Calculated properties

## Mg4N2ClI (R-3m)
DFT (PBEsol) results
bulk modulus B0: 79 GPa

## ordered Hf₀.₇₅Zr₁.₂₅S (Cm)
PET-OMat-S (machine-learned potential) results
bulk modulus B0: 126 GPa

## copper scandium chromium oxide (CuSc₂CrO₆) (C2/m)
PET-OMat-S (machine-learned potential) results
remark: doubtful: it relaxed to a cell whose proportions differ from the given one's by over 8%
bulk modulus B0: 124 GPa

## YPdRhGe2 (I-4m2)
DFT (PBEsol) results
bulk modulus B0: 136 GPa

## ScSi₂TaO₈ (I4̄)
DFT (PBEsol) results
bulk modulus B0: 242 GPa

## Ta-Rh-Ni-Mn compound TaRhNiMn (I4̄m2)
MACE-MPA-0 (machine-learned potential) results
remark: not the ground state
bulk modulus B0: 179 GPa

## Rh-Cu-Al compound RhCuAl₆ (Fm3̄m)
PET-OMAD-S (machine-learned potential) results
bulk modulus B0: 126 GPa

## Ba-Sr-Ca-Cu compound Ba₂SrCaCu (P4/mmm)
DFT (PBEsol) results
bulk modulus B0: 16 GPa

## ordered Cs₀.₅K₀.₅ZnP (P3̄m1)
PET-OMat-S (machine-learned potential) results
bulk modulus B0: 35 GPa

## HgGaSbTe (R3m)
PET-MAD-S 1.6 (machine-learned potential) results
bulk modulus B0: 43 GPa

## ZnSnSeO₆ (P312)
DFT (LDA) results
bulk modulus B0: 154 GPa

## BaTa2O6 (Pbam)
PET-OMat-S+D3(BJ) (machine-learned potential) results
bulk modulus B0: 129 GPa

## Mo-Cu-Al compound Mo₃Cu₂Al (P4/mmm)
PET-OMat-S (machine-learned potential) results
bulk modulus B0: 191 GPa

## V-Mo compound V₃Mo (Fm3̄m)
DFT (PBEsol) results
bulk modulus B0: 218 GPa

## Ca-Pt-Pd compound Ca₂PtPd (Fm3̄m)
PET-OMAD-S (machine-learned potential) results
bulk modulus B0: 68 GPa

## potassium calcium magnesium fluoride (K₂CaMgF₆) (Fm3̄m)
PET-MAD-S 1.6 (machine-learned potential) results
bulk modulus B0: 64 GPa

## ordered AlAs₀.₈Sb₀.₂ (R3m)
DFT (PBEsol) results
bulk modulus B0: 67 GPa

## TiAu3 (Pm-3m)
MACE-MPA-0 (machine-learned potential) results
bulk modulus B0: 133 GPa

## Ti₂FeIr₂NiAl₂ (P4̄m2)
hybrid DFT (HSE06) results
bulk modulus B0: 225 GPa

## Pt-Ni-Cd compound Pt₃Ni₂Cd (P4/mmm)
PET-OMat-S (machine-learned potential) results
bulk modulus B0: 184 GPa

## Ti4Zr (I4/m)
DFT (PBEsol) results
bulk modulus B0: 109 GPa

## ordered Zn₀.₇₅Cd₀.₂₅O₂ (R3̄)
DFT (PBEsol) results
bulk modulus B0: 147 GPa

## Zr-In compound ZrIn₆ (Fm3̄m)
MACE-MPA-0 (machine-learned potential) results
bulk modulus B0: 58 GPa

## Y₄AsTe₃ (Cmmm)
DFT (r2SCAN) results
bulk modulus B0: 66 GPa